DFT results

Within r2SCAN, Sc₅GaTe₄ (space group I4/m) (at 1 GPa) is found to have a density of electronic states g(E) within roughly 0.2 eV on either side of the Fermi level of 0.479 states/eV per atom.
AuAg₈ (space group I4/mmm) (+1.5% biaxial strain in the (001) plane) was studied in r2SCAN, where its density of electronic states g(E) within roughly 0.2 eV on either side of the Fermi level equals 0.255 states/eV per atom, its strain energy equals 1.965 meV/atom and its average in-plane stress (tensile positive) equals 1.194 GPa.
V₂Re₇ (space group P-3m1) (-2.4% biaxial strain in the (0001) plane) was studied in HSE06, where its density of electronic states g(E) within roughly 0.2 eV on either side of the Fermi level equals 0.589 states/eV per atom, its strain energy equals 32.36 meV/atom and its average in-plane stress (tensile positive) equals -15.23 GPa.
Within r2SCAN+D3(BJ), TaSn₂SSe₅ (space group P3m1) is found to have a density of electronic states g(E) within roughly 0.2 eV on either side of the Fermi level of 0.270 states/eV per atom.
HfPd₂ (space group I4/mmm) was studied in rSCAN, where its density of electronic states g(E) within roughly 0.2 eV on either side of the Fermi level equals 0.562 states/eV per atom and its average band velocity magnitude at E_F equals 4.518 10⁵ m/s.
Within HSE06, Ca₂LiGe₃Al₄ (space group P-4m2) is found to have a density of electronic states g(E) within roughly 0.2 eV on either side of the Fermi level of 0.323 states/eV per atom.
RbTaH₆ (space group Pmmm) (at 2.5 GPa) was studied in r2SCAN+D3(BJ), where its density of electronic states g(E) within roughly 0.2 eV on either side of the Fermi level equals 0.233 states/eV per atom.
RhNi₂Cu₂Al₅ (space group P4mm) was studied in r2SCAN+SOC, where its density of electronic states g(E) within roughly 0.2 eV on either side of the Fermi level equals 0.332 states/eV per atom.
Within WC, TiCd₃ (space group Pmmn) is found to have a density of electronic states g(E) within roughly 0.2 eV on either side of the Fermi level of 0.940 states/eV per atom.
Ba3N2 (space group P-3m1) was studied in LDA, where its density of electronic states g(E) within roughly 0.2 eV on either side of the Fermi level equals 0.654 states/eV per atom.
Within vdW-DF2, YCr4C4 (space group I4/m) is found to have a density of electronic states g(E) within roughly 0.2 eV on either side of the Fermi level of 0.853 states/eV per atom, a DOS spin polarization near E_F of 3.46 % and a largest on-site spin moment of 0.101 Bohr magnetons.
BaNdV₂O₅ (space group P4/mmm) (on the lattice of BaNdMn2O5) was studied in PBEsol (remark: doubtful), where its density of electronic states g(E) within roughly 0.2 eV on either side of the Fermi level equals 1.181 states/eV per atom and its DOS spin polarization near E_F equals 61.68 %.
RuPd2NiSi4 (space group Pm) was studied in r2SCAN-L, where its density of electronic states g(E) within roughly 0.2 eV on either side of the Fermi level equals 0.236 states/eV per atom.
Within AM05, Co₄ZnGa₃ (space group P4/mmm) is found to have a density of electronic states g(E) within roughly 0.2 eV on either side of the Fermi level of 0.380 states/eV per atom.
Within BEEF-vdW, Mn₃Fe₂Co₂ (space group R3m) (+1% biaxial strain in the (0001) plane) is found to have a density of electronic states g(E) within roughly 0.2 eV on either side of the Fermi level of 1.578 states/eV per atom.
VW₂ (space group I4/mmm) was studied in LDA+SOC, where its density of electronic states g(E) within roughly 0.2 eV on either side of the Fermi level equals 0.460 states/eV per atom.
Within HSE06, CoAg (space group R-3m) (+1.6% biaxial strain in the (0001) plane) (remark: doubtful: the cells may be in different spin or electronic states, so their differences needn't come from the stated change) is found to have a density of electronic states g(E) within roughly 0.2 eV on either side of the Fermi level of 0.278 states/eV per atom, a DOS spin polarization near E_F of -19.56 % and a largest on-site spin moment of 1.945 Bohr magnetons.
HfTa2VC3 (space group R3m) was studied in r2SCAN, where its density of electronic states g(E) within roughly 0.2 eV on either side of the Fermi level equals 0.627 states/eV per atom.
Within vdW-DF, Ta₂Se (space group P4/nmm) (-3% biaxial strain in the (001) plane, other dimensions held) is found to have a density of electronic states g(E) within roughly 0.2 eV on either side of the Fermi level of 0.668 states/eV per atom.
FeCoGa (space group P3m1) was studied in PBEsol, where its density of electronic states g(E) within roughly 0.2 eV on either side of the Fermi level equals 0.642 states/eV per atom, its DOS spin polarization near E_F equals -19.42 %, its largest on-site spin moment equals 2.563 Bohr magnetons, its magnetocrystalline anisotropy energy (positive for an easy axis) equals 0.003 meV/atom, its uniaxial magnetocrystalline anisotropy constant K_u (positive for easy axis) equals 0.046 MJ/m³ and its orbital moment m_orb of the most strongly magnetic element equals 0.029 Bohr magnetons.
Within AM05, Mn₆PtPd (space group Fm-3m) is found to have a density of electronic states g(E) within roughly 0.2 eV on either side of the Fermi level of 1.372 states/eV per atom, a DOS spin polarization near E_F of 11.76 % and a largest on-site spin moment of 0.378 Bohr magnetons.
Within PBEsol, Ti4CoPd (space group P4/mmm) is found to have a density of electronic states g(E) within roughly 0.2 eV on either side of the Fermi level of 0.783 states/eV per atom, a DOS spin polarization near E_F of 2.90 %, a largest on-site spin moment of 0.481 Bohr magnetons, a magnetocrystalline anisotropy energy (positive for an easy axis) of -0.002 meV/atom, a uniaxial magnetocrystalline anisotropy constant K_u (positive for easy axis) of -0.023 MJ/m³ and an orbital moment m_orb of the most strongly magnetic element of 0.017 Bohr magnetons.
B2 VRu (+2.4% uniaxial strain along [111]) was studied in HSE06, where its density of electronic states g(E) within roughly 0.2 eV on either side of the Fermi level equals 1.187 states/eV per atom, its average band velocity magnitude at E_F equals 4.012 10⁵ m/s, its strain energy equals 3.033 meV/atom and its longitudinal stress in uniaxial tension (+) or compression (−) equals 4.323 GPa.
TaNi₇ (space group Fm-3m) (+1.5% uniaxial strain along [110]) was studied in PBEsol, where its density of electronic states g(E) within roughly 0.2 eV on either side of the Fermi level equals 1.311 states/eV per atom, its strain energy equals 1.860 meV/atom and its longitudinal stress in uniaxial tension (+) or compression (−) equals 3.552 GPa.